Task: estimate the r²SCAN+rVV10 result for the reaction Sn-O + CH3OH → Sn-OCH3 + H-O of one molecule with one Sn-O bond in amorphous SnO2 (at one 1.93 Å bond picked for a low transition state, with the attacked Sn bonded to 5 O, and the leaving O to 2 Sn at an angle of 141° to the bond, before the molecule comes) (remark: a learned potential made the glass).
Answer: Bader effective charge of the Sn being attacked 2.50 e and QTAIM charge of the leaving O atom -1.24 e